Simulation summary

zinc metastannate (space group R-3c), electron carriers
functional: r2SCAN+SOC
absolute Seebeck coefficient S(T = 300 K) at doping level N = 1e+18 cm⁻³: -296 uV/K
absolute Seebeck coefficient S(T = 300 K) at doping level N = 1e+19 cm⁻³: -123 uV/K
absolute Seebeck coefficient S(T = 300 K) at doping level N = 1e+20 cm⁻³: -32 uV/K